With HISS, we obtain for vanadium(II) selenide (VSe) [Cmcm, No. 63] a theoretical widest gap near the Fermi level of 3.619 eV, a theoretical gap between filled and empty levels of 3.619 eV and a largest spin moment on one atom of 2.690 μB.